Computed values

| Formula | System | Method | Remark | Barrier height per unit area along the sliding path [meV/Å²] | Monolayer (1L) 2D stiffness C11 [N/m] | Monolayer (1L) 2D stiffness C12 [N/m] |
|---|---|---|---|---|---|---|
| bilayer of GaSe-type GaInS2 (S-Ga-In-S from the bottom) on GaSe-type GaInS2 (S-In-Ga-S from the bottom) sliding from AbbA BccB to AbbA CaaC stacking | stacking order: bottom → top, anions: uppercase | r2SCAN+rVV10 | not checked against measurements | 1.430 | 77.9 | 22.3 |